DFT results

When a Zn atom (bonded to 4 O at 1.99 to 2.11 Å) in amorphous InGaZnO4 (cooled at 270 K/ps) (defect-free, quenched sample 8) is calculated with r2SCAN meta-GGA (remark: such values missed their lab check; a learned potential made the glass), the C_Q(⁶⁷Zn) is 33.4 MHz and the EFG tensor asymmetry is 0.30.